formula; system; functional; remark; result
the reaction HfI2* → HfI* + I* on Si-terminated HfSi(210) (axes b < c < a); -; RPBE//rev-vdW-DF2; -; activation barrier from the adsorbed reactant 0.96 eV
2-atom Mo cluster on hydroxylated monoclinic HfO2(-111), with 2.3 terminal OH and 2.3 bridging OH per nm²; not reacted with the substrate; HSE06+D3(BJ)//r2SCAN+rVV10; the same calculation in r2SCAN+rVV10 missed its lab check; energy of the heaped or upright form less the flat-lying form 1.02 eV